Computed values

With r²SCAN ΔSCF on r²SCAN+rVV10 geometries, we obtain for a Si atom (in SiH2; bonded to 2 H, and to 2 Si and Ti of the surface) of reacted SiH2I2 (split into SiH2 (on Si and Ti) and 2 × I (on Ti)) on bare C54-phase TiSi₂(001) (surface coverage 0.64 nm⁻²) (remark: its lab check passed, but had no case like this; the thin slab distorts; the surface is metastable, as it has a lower form; other products may be lower) a core-level Si 2p3/2 binding energy (from the Fermi level, calibrated to one measured line) of 99.40 eV, a core-level Si 2p3/2 binding-energy shift (relative to the substrate's own line) of 0.43 eV, an initial-state part of the Si 2p3/2 shift (relative to the substrate's own line) of 0.22 eV and a final-state (screening) part of the Si 2p3/2 shift (relative to the substrate's own line) of 0.21 eV.
With a collision-limit estimate on r²SCAN-D4//PBE0-D3(BJ), we obtain for the gas-phase reaction Zn(OH)2 → Zn(OH) + OH (remark: not checked against measurements) a log10 of an upper bound on the high-pressure rate constant in s⁻¹ (200 °C) of -26.5, a log10 of an upper bound on the high-pressure rate constant in s⁻¹ (300 °C) of -18.9 and a log10 of an upper bound on the high-pressure rate constant in s⁻¹ (400 °C) of -13.5.